At the rVV10 level, trigonal Hf2TiS3Se3 [P3m1] shows an energy of formation of -1.40 eV per atom.
According to PBEsol+DMFT, orthorhombic Zr2Co2Ag [Immm] (-0.75% equibiaxial strain in (001)) has a largest lasting moment of a d shell in the paramagnet of 0.233 μB, a largest instantaneous moment of a d shell of 1.454 μB and a mass enhancement of the quasiparticles of 1.284.
According to GGA-PBEsol, monoclinic La4Se3SCl4 [Pm] (ε_biax = +2.4% in the (001) plane, all other strains zero) has a lowest optical phonon at the zone centre (negative if imaginary) of 48.16 cm⁻¹.
According to vdW-DF3-opt1, trigonal RhPt2Sn2 [P-3m1] has a volume of 19.0 Å³ per atom.